Computed values

With PET-MAD-S 1.6+D3(BJ) (machine-learned potential), we obtain for magnesium germanium nitride (MgGeN₂) (R3̄m, No. 166) (+1.5% (0001) biaxial strain) an energy relative to the unstrained cell of 7.767 meV/atom and a mean in-plane stress, positive in tension of 8.671 GPa.

With MACE-MPA-0 (machine-learned potential), we obtain for NbSiC₂ (P3m1, No. 156) (remark: without LO-TO splitting) a top optical phonon of 528 cm-1.

With r2SCAN, we obtain for NaCl-type lutetium monosulfide ((001) plane strained biaxially by +1.5%, remaining dimensions unchanged) a phonon-limited resistivity at 300 K of 40.1 μΩ cm.

With PBEsol+SOC, we obtain for antifluorite disodium selenide (Fm3̄m, No. 225) (at p = 1 GPa) a calculated smallest direct gap of 2.001 eV.

Calculations on BeZnS2 (P3m1) (-2% uniaxial strain along [0001]) with PBEsol yield a mean transverse strain of 0.484 %.

Calculations on Ta₂HfC₃ (I4/mmm, No. 139) with r2SCAN (remark: doubtful: it includes the strain energy of another functional's geometry) yield an energy of formation of -0.89 eV/atom.

Calculations on GaIn2P3 (P3m1) with PBE yield a volume of 24.6 Å³/atom.

Calculations on ZrTa2C3 (P-3m1) with PET-OMat-S (machine-learned potential) yield an energy of formation of -0.77 eV/atom.